First-principles data

At the B2GP-PLYP-D3(BJ)//ωB97X-D3(BJ) level, the gas-phase dissociative ionization e⁻ + InMe2(iBu) → InMe2⁺ + iBu + 2 e⁻ (remark: not checked against measurements) shows a thermochemical threshold energy at 0 K of 8.34 eV.

According to r²SCAN, monoclinic (P21/c) Hf0.5Zr0.5O2 with N on 3.12% of the anion sites and compensating vacancies on 1.56% of the O sites (stress-free, one quasi-random Hf16Zr16O61N2 cell) (remark: not checked against measurements) has an energy relative to the polar Pca21 phase of -65.4 meV per formula unit.

According to r²SCAN-D4//ωB97X-D3(BJ), the dissociative attachment of a free electron to SiOCl (gas phase, products SiCl⁻ and O) (remark: not checked against measurements) has a thermochemical threshold energy at 0 K of 4.46 eV.

According to transition-state theory on optB88-vdW//r²SCAN+rVV10, trihydrido(trimethylamine)aluminium adsorbed on a full inhibitor layer of aniline (bound by aniline → C6H6N* + ½ H2; 1.9 per nm²) on Ru(0001) (clean surface) (10 Pa gas pressure, 1.57 nm² cell) (remark: not checked against measurements; with estimated vibrations) has a log10 of the equilibrium fractional coverage by the intact molecule, ignoring reactions (250 °C) of 0.0.

According to r²SCAN+rVV10, a 5-atom Pd cluster on α-cristobalite SiO2(101) with 4.9 single silanols per nm² (lowest heaped or upright form) (remark: may include a change of the surface itself; the program warned about an electronic state) has a shortest Pd-Pd distance within the cluster of 2.53 Å, a shortest distance to a surface O atom of 2.24 Å, a net Bader charge on the cluster of 0.09 e, a net Hirshfeld spin moment on the cluster of 2.0 μB and an adhesion energy against the free cluster frozen in this shape (positive if bound) of 1.90 eV.

At the rev-vdW-DF2 level, the reaction SiN(CH3)2* + H* → HN(CH3)2* + Si* on Si-terminated IrSi(011) (axes b < a < c) (remark: not checked against measurements) shows a reaction energy (each species adsorbed separately) of -0.10 eV.

At the PBEsol on HSE06 geometries level, the H-Zn pair (H_i–Zn_In) in bixbyite indium oxide (charge +1, spin 1/2, on the In site with 6 O at a mean 2.19 Å, about C1 symmetry, nucleus: Zn with 4 O at 1.97 to 2.12 Å, part of the defect, 2.61 Å from the atom with the most spin) (remark: the isotropic part lacks core polarization) shows an isotropic ⁶⁷Zn hyperfine coupling a of -14.7 MHz and an axial ⁶⁷Zn hyperfine coupling b (A∥ = a + 2b) of 3.04 MHz.

According to PBEsol (partly with r²SCAN force constants) + T-matrix and Boltzmann transport, S replacing P in zinc-blende boron phosphide (net charge +1 per defect, number density 1 x 10^20/cm^3, scattering by free charge carriers excluded) (remark: the same calculation in r2SCAN missed its lab check on dopants that give free carriers) has a lattice thermal conductivity at 200 K of 907 W/(m K), a lattice thermal conductivity at 400 K of 319 W/(m K) and a lattice thermal conductivity at 600 K of 192 W/(m K).

At the PBE0-D3(BJ)//ωB97X-D3(BJ) level, the gas-phase dissociative electron attachment e⁻ + B(vinyl)2 → B(vinyl)⁻ + C2H3 (remark: not checked against measurements) shows a thermochemical threshold energy at 0 K of 3.61 eV.

According to ωB97M-V/SMD//B3LYP-D4 with no outer waters and a literature proton hydration energy, the aqueous half-reaction [Ru(H2O)6]³⁺ + e⁻ ⇌ [Ru(H2O)6]²⁺ (remark: this method missed its lab check; the method's mean absolute error on like measurements is 0.49 V) has a standard reduction potential vs SHE of 1.13 V.

According to LAK on r²SCAN geometries, an In atom (bonded to 6 O; 2.72 Å from the defect) at interstitial H (charge -1; as a hydroxyl; nearest metals In at 2.4 Å, In at 2.7 Å, In at 2.7 Å, In at 2.8 Å and In at 3.0 Å) in amorphous In-Ga oxide (In:Ga = 1:2) (remark: such values missed their lab check, which had only other elements; a learned potential made the glass; it may ionize in a larger cell; metals trap two of the electrons, and in HSE06 such forms are almost never as stable as charge +1; includes a lasting rearrangement of the glass) has a quadrupole coupling C_Q of ¹¹⁵In of -218 MHz.

According to scalar-relativistic MP2, the He + Ge system (two neutral atoms in free space) (lowest-lying state found, measured from the free-atom dissociation limit) (remark: not checked against measurements) has an interaction energy (1.3 Å apart) of 3.505 eV, an interaction energy (1.4 Å apart) of 2.390 eV, an interaction energy (1.5 Å apart) of 1.658 eV, an interaction energy (1.6 Å apart) of 1.163 eV, an interaction energy (1.8 Å apart) of 0.575 eV and an interaction energy (2 Å apart) of 0.275 eV.

According to r²SCAN+rVV10, P21/c Hf0.5Zr0.5O2 with 3.12% of the cations replaced by Si (σ = 0, single SQS configuration, Zr16Hf15SiO64) (remark: not checked against measurements) has a mean optical permittivity of 4.69.

At the transition-state theory on r²SCAN+rVV10 level, the reaction Si-N + H2S → Si-SH + H-N of one molecule with one Si-N bond in amorphous SiN:H containing 20 at.% hydrogen (modeled as Si44N62H26) (at one 1.79 Å bond picked for a low transition state, for a low product and as typical, with the attacked Si bonded to 1 H and 3 N, and the leaving N to 1 H and 2 Si at angles of 109° and 136° to the bond) (remark: not checked against measurements; the glass is a bond-switching model; may be several orders of magnitude too high; no tunnelling or back reaction) shows a log10 of the rate constant in s⁻¹ (once the molecule is beside the bond, 25 °C) of 10.7.

According to r²SCAN, interstitial N next to interstitial O in 4H-SiC (P63mc) (4H polytype, charge -1, Cs symmetry, local vibrational mode: the 5th highest of 5, in a phonon gap) (remark: its lab check passed, but had no case like this) has a harmonic wavenumber of 689 cm-1, a harmonic wavenumber (¹⁵N in place of ¹⁴N at the defect's N) of 687 cm-1 and a harmonic wavenumber (¹⁸O in place of ¹⁶O at the defect's O) of 687 cm-1.

According to RPBE//r²SCAN+rVV10, the reaction SiH2Cl2(g) → SiH2Cl* + Cl* (dissociative adsorption; the two halves go to facing atoms of two dimer rows) at whichever two nearby dimer atoms give the lowest path (bare Ge and bare Ge) on 2×1-reconstructed clean Ge(001) surface at −1.5% biaxial in-plane strain (in-plane supercell area 2.48 nm²) (remark: not checked against measurements) has an adsorption energy before reaction (negative if bound) of 0.24 eV, a reaction energy (from the separated reactants to the product) of -0.29 eV and a reaction energy (from the separated reactants to the product, at the best site found) of -0.26 eV.

At the r²SCAN+rVV10 level, ZrO2:Si (Pca2₁, Si on 6.25% of cation sites) ((111)-oriented film at 0% biaxial strain, single Zr30Si2O64 special quasirandom structure) shows an effective coordination number of Si of 4.8, a mean bond length of Si of 1.734 Å, an effective coordination number of Zr of 6.4, a mean bond length of Zr of 2.131 Å, an effective coordination number of O of 3.0 and a mean bond length of O of 2.083 Å.

At the HSE level, Zn replacing La in hexagonal lanthanum oxide (N↑ − N↓ equivalent to 3 μB at q = +2 and 2 μB at q = +1) (remark: the same atoms are lower as another defect; the spin is unsure; the host also self-traps holes; such energies were too low in their lab check) shows a vertical photoionization energy (hole release from charge +2) of 1.64 eV.

At the transition-state theory on optB88-vdW//r²SCAN+rVV10 level, the reaction O-H* + Mo(cht)(CO)3 → O-Mo(CO)3(cht·H)* (Mo(cht)(CO)3 = tricarbonyl(cycloheptatriene)molybdenum) on TiN(111) with a full monolayer of O at the next-layer N lattice sites and 1/3 ML H bonded to O (10 Pa gas pressure, 0.93 nm² cell) (remark: r2SCAN+rVV10 missed its lab check on sticking probabilities; a higher saddle may lie on the way; a lower path may exist; crowded by its periodic images; with estimated vibrations) shows a Arrhenius activation energy of the reaction from the adsorbed state (250 °C) of 1.19 eV, a log10 of the rate constant of the reaction from the adsorbed state in s⁻¹ (250 °C) of 1.8 and a log10 of the forward rate per site in s⁻¹, ignoring the reverse reaction (250 °C) of -3.2.

At the r²SCAN level, a-InGaZnO_x (In:Ga:Zn = 2:1:3) (remark: a learned potential made the glass) shows a mean In-O bond length of 2.187 Å, a mean Ga-O bond length of 1.885 Å, a mean Zn-O bond length of 2.008 Å, a mean coordination number of In of 5.52, a mean coordination number of Ga of 4.26 and a mean coordination number of Zn of 4.17.

According to GGA-PBEsol, F diffusion along the Σ3(112)[1-10] symmetric tilt GB in bcc W (remark: the same calculation in r2SCAN missed its lab check) has an energy of the substitutional F above the most stable state of F there of 0.00 eV and an energy of the interstitial F above the most stable state of F there of 0.27 eV.

According to GGA-PBEsol, magnesium- and hafnium-codoped wurtzite GaN, with 25% and 25% of cation sites occupied, respectively (σ = 0, single SQS configuration, Ga24Mg12Hf12N48) (remark: the same calculation in r2SCAN+rVV10 missed its lab check) has an optical permittivity perpendicular to c of 6.09 and an optical permittivity along c of 6.37.

At the DD-RSH-CAM level, interstitial Zn in trigonal Te (P3121) shows a distance from the Zn atom to its nearest neighbour, Te (charge +2) of 2.63 Å and a distance from the Zn atom to its nearest neighbour, Te (charge 0) of 2.57 Å.

According to r²SCAN ΔSCF, Se replacing Si in zinc-blende SiGe (F-43m, cubic) (an ordered alloy, charge +2, atom: Ge with 3 Si at 2.40 Å and 1 Se at 2.59 Å, 2.6 Å from the defect) (remark: such values missed their lab check; one k-point can split like atoms by about 0.3 eV; less sure, as charge may have moved towards the hole) has a core-level Ge 2p binding-energy shift (relative to the perfect crystal) of 1.12 eV and a final-state (screening) part of the Ge 2p shift (relative to the perfect crystal) of -0.06 eV.

According to optB88-vdW//r²SCAN+rVV10, the reaction Si-H* + TiI4 → Si-TiI3* + HI on H/Si(100)-(2×1) at one H per dimer atom (in-plane cell area 1.18 nm²) (remark: r2SCAN+rVV10 missed its lab check on barriers) has an activation barrier (from the adsorbed state) of 1.68 eV and a transition-state energy (relative to the separated reactants) of 1.06 eV.

According to transition-state theory on r²SCAN+rVV10, the reaction [C4H10O3P]H* + HfCl4 → [C4H10O3P]HfCl3* + HCl at a full inhibitor layer of butylphosphonic acid (bound by BuPO3H2 + OH* → PC4H10O3* + H2O; 3.4 per nm²) on amorphous TiO2 with 4.1 OH per nm² (1.46 nm² cell, gas at 10 Pa) (remark: not checked against measurements; an unconfirmed saddle; one patch of a glass that a learned potential made; with estimated vibrations) has a log10 of the net rate per site in s⁻¹, ignoring competing reactions (150 °C) of 2.2, a log10 of the net rate per site in s⁻¹, ignoring competing reactions (250 °C) of 3.9 and a log10 of the net rate per site in s⁻¹, ignoring competing reactions (350 °C) of 4.1.

At the harmonic transition-state theory on RPBE//rev-vdW-DF2 level, the dissociation of adsorbed CH2 into adsorbed CH and H on Ni(111) shows a log10 of the forward rate constant in s⁻¹ (200 °C) of 10.4, a log10 of the forward rate constant in s⁻¹ (300 °C) of 10.9, a log10 of the forward rate constant in s⁻¹ (400 °C) of 11.3 and a log10 of the backward rate constant in s⁻¹ (300 °C, per site at unit coverages) of 7.9.

At the r²SCAN level, a freestanding 2.96 nm thick membrane with (110) surface orientation, made of Al1 Ir1 (Pm-3m, cubic) (14 monolayers) shows a relaxed interlayer spacing (layers 1 and 2 from the top) of 2.145 Å, a relaxed interlayer spacing (layers 2 and 3 from the top) of 2.113 Å and a relaxed interlayer spacing (layers 3 and 4 from the top) of 2.116 Å.

At the ωB97M-V/C-PCM//B3LYP-D4 level, Si–O bond cleavage in Si(OSiH3)3-OH (SiO2 cluster model) by HF with acetic acid in aqueous solution (microsolvated by 3 additional H2O, c(preassociated etchant) = 1 mol/L, associative path) (remark: this method missed its lab check; in ωB97M-V/SMD it lies below a neighboring minimum, so is no barrier from that side) shows a Gibbs energy of the second transition state relative to the separated reactants (H transfer, 25 °C) of 43.6 kJ/mol.

According to RPBE, a lone copper adatom on a pseudomorphic Rh monolayer film on Ir(111) (remark: the same calculation in r2SCAN+rVV10 missed its lab check on metal adatoms; the added element's arrangement is assumed) has an adsorption energy from the free atom (negative if bound) of -2.621 eV.

At the scalar-relativistic CCSD(T) level, an isolated pair of neutral Cl and Ga atoms (lowest electronic state found, head-on collision, by centre-of-mass energy) (remark: not checked against measurements) shows a distance of closest approach (at 1 eV) of 1.601 Å, a distance of closest approach (at 3 eV) of 1.543 Å, a distance of closest approach (at 10 eV) of 1.409 Å, a distance of closest approach (at 30 eV) of 1.213 Å, a distance of closest approach (at 100 eV) of 0.942 Å and a distance of closest approach (at 300 eV) of 0.710 Å.

At the HSE06 on r²SCAN geometries level, an O atom (neighbours Ga at 1.85 Å (which has 4 O), Ga at 1.86 Å (3 O), In at 2.22 Å (5 O); 3.1 Å from the defect) at an O vacancy (charge +1; the missing O was bonded to 2 In and 1 Ga; nearest metals Ga at 1.8 Å, In at 2.4 Å, In at 3.0 Å, Zn at 3.1 Å and In at 3.4 Å) in amorphous InGaZnO4 of low density (5.53 g/cm³) (remark: not checked against measurements; a learned potential made the glass; it may ionize in a larger cell; this form is never the stable one in HSE06) shows an isotropic ¹⁷O hyperfine coupling of -81.6 MHz, a principal ¹⁷O hyperfine value (smallest in size) of -75.1 MHz, a principal ¹⁷O hyperfine value (middle in size) of -75.3 MHz and a principal ¹⁷O hyperfine value (largest in size) of -94.5 MHz.